Simulation summary

Q: What does ωB97X-D3(BJ) give for the transition state for conversion of Ta(CH<sub>3</sub>O)<sub>3</sub>(OH)<sub>2</sub> and H<sub>2</sub>O into Ta(CH<sub>3</sub>O)<sub>2</sub>(OH)<sub>3</sub> and CH<sub>3</sub>OH by homogeneous vapor-phase protonolysis (singlet path)?
A: The magnitude of the imaginary frequency is 864 cm-1 and the total Hirshfeld charge on the first reactant's atoms is 0.01 e.

Q: What does ωB97X-D3(BJ) give for the transition state of the gas-phase abstraction MoHCp(CO)3 + Cl → MoCp(CO)3 + HCl (doublet path)?
A: The magnitude of the imaginary frequency is 616 cm-1, the Mo-Cl distance (additional bond between the two reactants) is 2.90 Å, the Mo-Cl Mayer bond order (additional bond between the two reactants) is 0.57, the total Hirshfeld charge on the first reactant's atoms is 0.31 e and the net spin population on the first reactant's atoms is 0.65.

Task: estimate the ωB97X-D3(BJ) result for the transition state of the gas-phase protolysis Sc(acac)3 + HCl → Sc(acac)2Cl + Hacac (singlet path; Hacac: acetylacetone (enol), acac: acetylacetonate).
Answer: magnitude of the imaginary frequency 186 cm-1 and total Hirshfeld charge on the first reactant's atoms 0.21 e

Q: What does ωB97X-D3(BJ) give for the transition state for conversion of MoF<sub>5</sub>I and HI into MoF<sub>4</sub>I<sub>2</sub> and HF by homogeneous vapor-phase protonolysis (singlet path)?
A: The magnitude of the imaginary frequency is 789 cm-1 and the total Hirshfeld charge on the first reactant's atoms is -0.05 e.

Task: estimate the ωB97X-D3(BJ) result for the transition state of the gas-phase oxidative addition WCp2 + HBr → WHCp2Br (singlet path).
Answer: magnitude of the imaginary frequency 601 cm-1 and total Hirshfeld charge on the first reactant's atoms -0.21 e

Q: What does ωB97X-D3(BJ) give for the transition structure for formation of SiHCl<sub>2</sub>CH<sub>3</sub> and In(CH<sub>3</sub>)<sub>2</sub>Cl via gas-phase ligand exchange of SiHCl<sub>3</sub> with In(CH<sub>3</sub>)<sub>3</sub> (singlet path)?
A: The magnitude of the imaginary frequency is 197 cm-1 and the total Hirshfeld charge on the first reactant's atoms is -0.12 e.

Task: estimate the ωB97X-D3(BJ) result for the transition state of the gas-phase ligand exchange RuOF4 + SiH2Cl2 → RuH(O)F3 + SiHCl2F (singlet path).
Answer: magnitude of the imaginary frequency 173 cm-1, Ru-Si distance (additional bond between the two reactants) 2.97 Å, Ru-Si Mayer bond order (additional bond between the two reactants) 0.19 and total Hirshfeld charge on the first reactant's atoms 0.01 e

Task: estimate the ωB97X-D3(BJ) result for the transition state of the gas-phase oxidative addition Rh(C2H4)(acac) + HF → RhH(C2H4)(acac)F (singlet path; acac: acetylacetonate).
Answer: magnitude of the imaginary frequency 1060 cm-1 and total Hirshfeld charge on the first reactant's atoms 0.21 e

Q: What does ωB97X-D3(BJ) give for the transition state for conversion of WHF<sub>5</sub> and H<sub>2</sub> into WH<sub>2</sub>F<sub>4</sub> and HF by homogeneous vapor-phase protonolysis (singlet path)?
A: The magnitude of the imaginary frequency is 998 cm-1, the W-H distance (additional bond between the two reactants) is 1.96 Å, the W-H Mayer bond order (additional bond between the two reactants) is 0.22 and the total Hirshfeld charge on the first reactant's atoms is -0.11 e.

Q: What does ωB97X-D3(BJ) give for the first-order saddle point along the gas-phase abstraction path from Ga(CH<sub>3</sub>)<sub>3</sub> + NH<sub>2</sub> to Ga(CH<sub>2</sub>)(CH<sub>3</sub>)<sub>2</sub> + NH<sub>3</sub> (doublet path)?
A: The magnitude of the imaginary frequency is 1580 cm-1, the Ga-N distance (additional bond between the two reactants) is 2.01 Å, the Ga-N Mayer bond order (additional bond between the two reactants) is 0.66, the total Hirshfeld charge on the first reactant's atoms is 0.10 e and the net spin population on the first reactant's atoms is 0.94.

Q: What does ωB97X-D3(BJ) give for the transition state of the gas-phase protolysis MoClF5 + HCl → MoCl2F4 + HF (singlet path)?
A: The magnitude of the imaginary frequency is 546 cm-1 and the total Hirshfeld charge on the first reactant's atoms is -0.01 e.

Q: What does ωB97X-D3(BJ) give for the transition state of the gas-phase abstraction Rh(EtCp)(CO)2 + OH → Rh(cyclo[C(CH2CH2)CHCHCHCH])(CO)2 + H2O (doublet path)?
A: The magnitude of the imaginary frequency is 1147 cm-1, the total Hirshfeld charge on the first reactant's atoms is 0.16 e and the net spin population on the first reactant's atoms is 0.40.

Task: estimate the ωB97X-D3(BJ) result for the transition state of the gas-phase ligand exchange MoOF4 + BCl3 → MoOClF3 + BCl2F (singlet path, step 2 of 2).
Answer: magnitude of the imaginary frequency 153 cm-1 and total Hirshfeld charge on the first reactant's atoms 0.12 e

Task: estimate the B3LYP-D4/C-PCM result for the second transition state in the aqueous cleavage of the Ti-N bond of Ti(NH2)3-NHTi(NH2)3 (a cluster model of a nitrogen-rich nitride of Ti) by H2O2 (keeping its O-O bond) (3 further explicit waters, etchant at 1 mol/L, a path on which the metal first binds the new group; at this point: H transfer).
Answer: magnitude of the imaginary frequency 954 cm-1

Task: estimate the ωB97X-D3(BJ) result for the transition state for gas-phase addition of BCl<sub>3</sub> to OsO<sub>4</sub> to form OsO<sub>3</sub>(BCl<sub>2</sub>O)Cl (singlet path, step 1 of 2).
Answer: magnitude of the imaginary frequency 123 cm-1 and total Hirshfeld charge on the first reactant's atoms 0.25 e

Task: estimate the ωB97X-D3(BJ) result for the transition state for the oxidative addition reaction RuH<sub>2</sub>(PF<sub>3</sub>)<sub>3</sub> + Si<sub>2</sub>H<sub>6</sub> → RuH<sub>2</sub>(SiH<sub>3</sub>)<sub>2</sub>(PF<sub>3</sub>)<sub>3</sub> in the gas phase (singlet path).
Answer: magnitude of the imaginary frequency 397 cm-1 and total Hirshfeld charge on the first reactant's atoms 0.03 e